DFT results

BaAl2Te4 (100) [No. 125], 4.2 Å thick layer
functional: LDA
calculated VBM–CBM gap: 1.95 eV

A15 V3Pd
functional: v2-sregTM
electronic density of states near the Fermi level (within about 0.4 eV): 1.331 states/eV per atom

Zr3Pt2PdZn3 (10-10) [No. 189], 12.4 Å thick layer
functional: r2SCAN
electronic density of states near the Fermi level (within about 0.2 eV): 0.652 states/eV per atom

NbMoS2Se2, 2D sheet
functional: r2SCAN
electronic density of states near the Fermi level (within about 0.4 eV): 0.511 states/eV per atom

MgZnO2 [P-4m2]
functional: HSE06
heat of formation: -2.11 eV/atom

Al2S3 [No. 148], Al-site Ge (Ge_{Al}) (site 2 of 3), 1 in every 16 substituted
functional: LDA
remark: doubtful
net spin magnetization integrated over the cell: 0.216 μB
largest local spin magnetic moment μ_spin: 0.035 μB

Y5Sc3As2P6 [R-3m]
functional: PET-OMAD-S (machine-learned potential)
heat of formation: -1.59 eV/atom

ZnAs2F12 [No. 2]
functional: PET-MAD-S 1.6+D3(BJ) (machine-learned potential)
lowest q = 0 optical phonon frequency ν_opt (minus sign if imaginary): 66.43 1/cm

ZnGeO3 [Pnma], B substituting for Ge, 1 in 8
functional: r2SCAN
net spin magnetization integrated over the cell: 1 μB
largest local spin magnetic moment μ_spin: 0.410 μB

Ta3WMo (100) [No. 12], 13.1 Å thick layer
functional: r2SCAN
nearest-neighbor distance averaged over all atoms: 2.686 Å
slab thickness d between the centres of the outermost atoms: 11.58 Å
min. internuclear distance: 2.558 Å

CoSn (10-10) [No. 194], 6.7 Å thick layer
functional: r2SCAN
surface formation energy: 1.35 J/m2

CsLiCdTe2 [No. 119]
functional: HSE06
effective mass of electrons: 0.20 m_e

CaCuO2 [No. 123], Ca-site Sc (Sc_{Ca}), 1 in every 8 substituted
functional: r2SCAN+D3(BJ)-ATM+SOC
energy of substitution: -1.38 eV

WCr8 (110) [No. 139], 18.2 Å thick layer
functional: r2SCAN
nearest-neighbor distance averaged over all atoms: 2.423 Å
slab thickness d between the centres of the outermost atoms: 16.27 Å
min. internuclear distance: 2.380 Å

haydeeite (MgH6Cu3O6Cl2), neutral native Cl interstitial (Cl_{i}), supercell of 36 atoms
functional: HSE06
remark: doubtful
calculated largest energy gap near the Fermi level: 3.180 eV

WReS3Se [No. 8], 2D sheet, 2-layer slab
functional: rVV10
electronic density of states near the Fermi level (within about 0.2 eV): 0.500 states/eV per atom

Co2NiCu [No. 156]
functional: SevenNet-0 (machine-learned potential)
mean atomic volume: 11.2 Å3/atom

Na4H4ClF7 [Cm]
functional: HSE06
heat of formation: -2.18 eV/atom

TiSn3S3Se5 [No. 6], 2D sheet, 2-layer slab
functional: LDA
remark: doubtful: the gap is so narrow that the bands may be crossed or inverted
calculated Eg^dir: 0.334 eV

K2SbBr5 (100) [No. 5], 11.8 Å thick layer
functional: HSE06
ionization potential: 6.63 eV

La3NiIn5 [No. 157], neutral In monovacancy (V_{In}) (9-fold site), supercell of 27 atoms
functional: HISS
electronic density of states near the Fermi level (within about 0.4 eV): 0.362 states/eV per atom

Dy3PdIn5 [No. 189]
functional: MACE-MPA-0 (machine-learned potential)
polycrystalline shear modulus in the Voigt-Reuss-Hill approximation: 34.17 GPa
aggregate Young's modulus Y (VRH): 86.35 GPa
single-crystal elastic constant C11: 100.5 GPa
single-crystal elastic constant C12: 37.36 GPa
single-crystal elastic constant C13: 47.30 GPa
single-crystal elastic constant C33: 83.60 GPa

Cd3SnSe4 (100) [No. 121], 9.4 Å thick layer
functional: HSE06
E_vac − E_CBM: 5.05 eV

rock-salt BaO
functional: DSH
calculated VBM–CBM gap: 4.44 eV
experiment: band gap = 4.0 eV (rocksalt)

Y6CSe5 [C2/m]
functional: LDA
electronic density of states near the Fermi level (within about 0.4 eV): 0.414 states/eV per atom

YPdSn [P-62m], Zr substituting for Y, 11.1% Zr
functional: PBEsol
electronic density of states near the Fermi level (within about 0.4 eV): 0.385 states/eV per atom

CsGaSe2 [No. 15], neutral Ga monovacancy (V_{Ga}), supercell of 32 atoms
functional: r2SCAN
mean outward displacement of first-shell atoms from the defect site: -0.163 Å
largest host-atom relaxation distance: 0.821 Å

Fr5Br2I3 [C2/m], (110) surface, 15.2 Å film
functional: r2SCAN
ionization potential: 5.29 eV

ordered Sc0.5Ga0.5N (010) [No. 8], 8.4 Å thick layer
functional: r2SCAN
ionization potential: 4.33 eV

Hf6Al2N [Fm-3m]
functional: r2SCAN+SOC
electronic density of states near the Fermi level (within about 0.2 eV): 0.846 states/eV per atom

La3CoSn [No. 221], Co-site Cu (Cu_{Co}), 1 in every 8 substituted
functional: BLYP
electronic density of states near the Fermi level (within about 0.4 eV): 0.757 states/eV per atom

ScIr2In [No. 123], Ir-site Au (Au_{Ir}), 1 in every 16 substituted
functional: HSE06
electronic density of states near the Fermi level (within about 0.4 eV): 0.229 states/eV per atom